NaLuTe2 in R-3m | HSE06+BSE (remark: doubtful) | lowest direct exciton binding energy 0.390 eV | lowest dipole-allowed exciton energy 2.749 eV | refractive index at λ = 589 nm from the Bethe–Salpeter equation 3.280
tetragonal CsZnTlF4 in I4mm | HSE06+BSE | lowest direct exciton binding energy 0.948 eV | lowest dipole-allowed exciton energy 4.862 eV | refractive index at λ = 589 nm from the Bethe–Salpeter equation 1.826
KNa2H2F in Amm2 | HSE06+BSE | lowest direct exciton binding energy 1.288 eV | lowest dipole-allowed exciton energy 3.884 eV | refractive index at λ = 589 nm from the Bethe–Salpeter equation 1.884
orthorhombic CSe in Pnma | HSE06+BSE | lowest direct exciton binding energy 2.610 eV | lowest dipole-allowed exciton energy 3.346 eV
monoclinic RbBe2F5 in C2, [010], [100] shear strain component = +1.5% | HSE06+BSE | lowest direct exciton binding energy 1.951 eV | lowest dipole-allowed exciton energy 7.665 eV | refractive index at λ = 589 nm from the Bethe–Salpeter equation 1.425 [measured: unstrained RbBe2F5 (phase not stated): refractive index = 1.332 (mean index)]
rhombohedral BN, external pressure of 3 GPa | HSE06+BSE | lowest direct exciton binding energy 0.758 eV | lowest dipole-allowed exciton energy 5.285 eV | refractive index at λ = 589 nm from the Bethe–Salpeter equation 2.247 [measured: BN (hexagonal, P63/mmc) at ambient pressure: exciton binding energy = 130 meV; BN (zincblende, F-43m) at ambient pressure: refractive index = 2.117 (nominally at 540-590 nm)]
triclinic H2InCl5 in P1 | HSE06+BSE | lowest direct exciton binding energy 1.740 eV | lowest dipole-allowed exciton energy 3.183 eV | refractive index at λ = 589 nm from the Bethe–Salpeter equation 1.847
Ca3Hf2ZrO9 in Cmmm | HSE06+BSE | lowest direct exciton binding energy 0.512 eV | refractive index at λ = 589 nm from the Bethe–Salpeter equation 2.123
cubic Cs2RbAlCl6 in Fm-3m | HSE06+BSE | lowest direct exciton binding energy 1.301 eV | refractive index at λ = 589 nm from the Bethe–Salpeter equation 1.736
monoclinic Ba2Nb2O7 in C2/m, -1.5% [010] uniaxial strain | G0W0+BSE | lowest direct exciton binding energy 1.677 eV | lowest dipole-allowed exciton energy 4.312 eV | refractive index at λ = 589 nm from the Bethe–Salpeter equation 1.903
Si2SeS2 in Cc | HSE06+BSE | lowest direct exciton binding energy 0.408 eV | lowest dipole-allowed exciton energy 2.478 eV
SrSnF6 in P312, +1.8% shear strain between [11-20] and [1-100] | HSE06+BSE | lowest direct exciton binding energy 2.877 eV | lowest dipole-allowed exciton energy 5.577 eV | refractive index at λ = 589 nm from the Bethe–Salpeter equation 1.483